DFT results

3C-carborundum, Co at the Si position (Co$_{Si}$) by HSE06 => closest cobalt–carbon distance, charge state -2 2.02 Å, off-center displacement of Co (charge state -2) 0.00 Å